First-principles data

| crystal | symmetry | system | functional | remark | energy of formation [eV/atom] |
|---|---|---|---|---|---|
| BaCaF2 (barium calcium fluoride) | R-3m | - | MS-B86bl | - | -2.80 |
| LuAgCuAl | F-43m | - | PBEsol | - | -0.32 |
| Hg2Zn2SeTe3 | P3m1 | - | r²SCAN | - | -0.37 |
| Au4Si3Sb | I4/mmm | - | r²SCAN | - | 0.20 |
| Ti4Ir2Si3Ge | Amm2 | - | MACE-MPA-0 (machine-learned potential) | - | -0.83 |
| Y-Ti-Co compound YTi2Co2 | I4/mmm | - | RPA@r2SCAN | doubtful: it includes the strain energy of another functional's geometry | -0.20 |
| YGaGe | P63/mmc | - | AM05 | doubtful: it includes the strain energy of another functional's geometry | -0.66 |
| Cd2Ta3O8 (cadmium tantalum oxide) | C2/m | - | LDA | - | -2.46 |
| NaLaIn2I6 (sodium lanthanum indium iodide) | R3 | - | HSE06 | - | -1.25 |
| Ti-Co-Pt-Zn compound TiCoPtZn | F-43m | - | RPA@PBEsol | not the ground state; doubtful: it includes the strain energy of another functional's geometry | -0.56 |
| Sn2Ge3Se2Te3 | C2/m | - | revTPSS | doubtful: it includes the strain energy of another functional's geometry | -0.22 |
| Mg-Ir-Sn compound MgIrSn2 | Cmcm | - | r²SCAN | - | -0.36 |
| SnNbMoS6 | P3m1 | - | SOGGA | doubtful: it includes the strain energy of another functional's geometry | -0.66 |
| GeSc2Te4 | I-4m2 | - | r2SCAN+rVV10 | - | -0.94 |
| Au5GaP (gold gallium phosphide) | P4/mmm | - | PBEsol | - | 0.04 |
| Hf4TeSe3 | Cc | Cc order with 38% unlike pairs | r²SCAN | - | -1.14 |
| Hf5TeS3 | Cm | - | LDA | doubtful: it includes the strain energy of another functional's geometry | -1.19 |
| Ba-La-Co-Ru compound Ba3La6CoRu2 | P-31m | - | r²SCAN | - | -0.10 |
| PbSnMgTe3 | Imm2 | - | HSE06 | doubtful: it includes the strain energy of another functional's geometry | -0.54 |
| 1T-TaTe2 | P-3m1 | - | RPA@r2SCAN | - | -0.39 |
| Ti-Au-Ag compound Ti2AuAg | Pmma | - | SCAN+rVV10 | doubtful: it includes the strain energy of another functional's geometry | -0.38 |
| LuGaO3 (lutetium gallium oxide) | C2/m | - | SevenNet-l3i5 (machine-learned potential) | - | -2.66 |
| Ta-Pt-Pb compound TaPt6Pb | P4/mmm | - | PET-MAD-S 1.6 (machine-learned potential) | - | -0.47 |
| Sn2GeSi | I-42d | - | SevenNet-0 (machine-learned potential) | - | 0.09 |